DFT results

WC gives AlBSb2 (No. 156) (remark: doubtful: it includes the strain energy of another functional's geometry) an E_form of 0.32 eV atom⁻¹.

rev-vdW-DF2 gives CaHfAg2Sn4 (No. 123) an E_form of -0.18 eV atom⁻¹.

PET-MAD-S 1.6 (machine-learned potential) gives ordered In0.5Ga0.5Sb0.75As0.25 (No. 25) an E_form of -0.25 eV atom⁻¹.

DFT (r2SCAN) predicts that V2Mo2Ge3Si5 (Amm2) has an E_form of -0.27 eV atom⁻¹.